Simulation summary

With r2SCAN+rVV10, we obtain for a free-standing (110) film of 8 cation layers cut from monoclinic (P21/c) Hf0.5Zr0.5O2 (Hf and Zr in alternate planes, with 3 × (O added as a peroxide) on each face per 38 Å² cell) (remark: not checked against measurements) a mean bond length of O bound to 3 cations (at the face with the higher vacuum level) of 2.08 Å, a mean Bader charge of O bound to 3 cations (at the face with the higher vacuum level) of -1.29 e, a mean bond length of peroxide O bound to 1 cation (at the face with the higher vacuum level) of 2.03 Å, a mean Bader charge of peroxide O bound to 1 cation (at the face with the higher vacuum level) of -0.56 e, a mean bond length of peroxide O bound to 2 cations (at the face with the higher vacuum level) of 2.17 Å and a mean Bader charge of peroxide O bound to 2 cations (at the face with the higher vacuum level) of -0.66 e.